Calculated properties

compound & space group & system & theory & remark & surface formation energy [J/m²] \\
\hline
FeCoAl2 & Fm-3m & (110) surface, 4.0 Å film & EAM (force field) & - & 1.25 \\
V6Mo & C2/m & (100) surface, 13.3 Å film & r2SCAN+SOC & - & 3.05 \\
TiCo2Sn & P4/mmm & (110) surface, 6.5 Å film & r²SCAN & doubtful: it includes the strain energy of another functional's geometry & 1.31 \\
platinum boride (Pt3B2) & R-3c, No. 167 & (10-10) surface, thickness t = 6.8 Å & r2SCAN+SOC & - & 1.84 \\
tantalum molybdenum chromium nitride (Ta2MoCrN4) & P-6m2, No. 187 & (11-20) surface, thickness t = 5.7 Å & r²SCAN & - & 1.90 \\
Rh-Co compound RhCo & I41/amd, No. 141 & (1 0 0) surface, thickness t = 3.6 Å & HSE & doubtful: it includes the strain energy of another functional's geometry & 1.89 \\
Co-Ni compound Co3Ni & I4/mmm, No. 139 & (1 0 0) surface, thickness t = 3.5 Å & HSE & doubtful: it includes the strain energy of another functional's geometry & 1.86 \\
scandium molybdenum nitride (Sc5MoN6) & C2/m, No. 12 & (0 1 0) surface, thickness t = 14.0 Å & HSE & doubtful: it includes the strain energy of another functional's geometry & 2.56 \\
calcium molybdenum nitride (Ca2MoN3) & P-1, No. 2 & (0 0 1) surface, thickness t = 11.8 Å & vdW-DF-C09 & doubtful: it includes the strain energy of another functional's geometry & 1.16 \\
InAlAsSb(1 1 0) slab & Pmn21, No. 31 & thickness t = 15.0 Å & PET-OMAD-S (machine-learned potential) & - & 0.49 \\
Sr-Ca-Au compound SrCa2Au3 & P4/mmm, No. 123 & (1 1 0) surface, thickness t = 12.9 Å & r2SCAN+SOC & doubtful: it includes the strain energy of another functional's geometry & 0.67 \\
InGaNAs(0 1 0) slab & Cm, No. 8 & thickness t = 9.2 Å & GGA-PBEsol & - & 0.28 \\
BaPdSi & P213 & (001) surface, 13.3 Å film & MACE-MPA-0 (machine-learned potential) & - & 0.79 \\
Gd-Ag compound GdAg2 & I4/mmm, No. 139 & (0 0 1) surface, thickness t = 13.9 Å & r²SCAN & - & 1.20 \\
epsilon-Ti2N & P42/mnm & (101) surface, 10.2 Å film & N12 & doubtful: it includes the strain energy of another functional's geometry & 2.75 \\
ruthenium silicide (Ru2Si) & C2/m, No. 12 & (0 0 1) surface, thickness t = 21.7 Å & WC & doubtful: it includes the strain energy of another functional's geometry & 2.91 \\
Sc5Ni4Zn & P4/mmm & (110) surface, 4.5 Å film & HSE & doubtful: it includes the strain energy of another functional's geometry & 1.28 \\
CdHg2SeTe2(1 0 0) slab & Imm2, No. 44 & thickness t = 11.3 Å & r2SCAN+D3(BJ)+SOC & doubtful: it includes the strain energy of another functional's geometry & 0.32 \\
Cu3Au-type PtCu3(1 1 1) slab & - & thickness t = 6.4 Å & PET-MAD-S 1.6 (machine-learned potential) & - & 1.71 \\
YAuSi & P63mc & (11-20) surface, 10.6 Å film & HSE & doubtful: it includes the strain energy of another functional's geometry & 1.47 \\
Mg-Zr-Rh-Zn compound MgZrRhZn & F-43m, No. 216 & (1 1 0) surface, thickness t = 9.1 Å & r²SCAN & - & 1.51 \\
InAl3P2As2(11-20) slab & R3m, No. 160 & thickness t = 10.0 Å & HSE & - & 0.78 \\
titanium indium oxide (Ti6In2O) & P-3m1, No. 164 & (10-10) surface, thickness t = 10.2 Å & DFT-LDA & doubtful: it includes the strain energy of another functional's geometry & 1.93 \\
ScAsTe & Pnma & (010) surface, 5.8 Å film & MS1 & doubtful: it includes the strain energy of another functional's geometry & 0.95 \\